Calculated properties

r2SCAN+U run on trigonal Cl6 Mn1 Np1 Tl1 [#163] finished: n(Np 5f) per atom summed over filled states = 4.2, centre of gravity of the occupied Np 5f states with respect to the top of the valence band = -0.19 eV, n(Cl 3p) per atom summed over filled states = 5.5, centre of gravity of the occupied Cl 3p states with respect to the top of the valence band = -3.09 eV
r2SCAN run on orthorhombic Ag5 In6 Sr3 [#59] finished: n(Ag 4d) per atom summed over filled states = 9.8, band center ε_4d − EF of occupied Ag states = -5.12 eV, n(In 5s) per atom summed over filled states = 1.4, band center ε_5s − EF of occupied In states = -5.52 eV, n(In 5p) per atom summed over filled states = 2.5, band center ε_5p − EF of occupied In states = -2.43 eV
r2SCAN run on Mg4PtSn [C2/c] finished: n(Pt 5d) per atom summed over filled states = 9.4, band center ε_5d − EF of occupied Pt states = -3.63 eV, n(Sn 5s) per atom summed over filled states = 1.8, band center ε_5s − EF of occupied Sn states = -7.49 eV, n(Sn 5p) per atom summed over filled states = 4.2, band center ε_5p − EF of occupied Sn states = -2.54 eV
r2SCAN run on monoclinic Ge1 Mg2 Rh1 Si1 [#12] finished: n(Rh 4d) per atom summed over filled states = 8.6, band center ε_4d − EF of occupied Rh states = -3.23 eV, n(Ge 4s) per atom summed over filled states = 1.6, band center ε_4s − EF of occupied Ge states = -8.74 eV, n(Ge 4p) per atom summed over filled states = 3.7, band center ε_4p − EF of occupied Ge states = -2.95 eV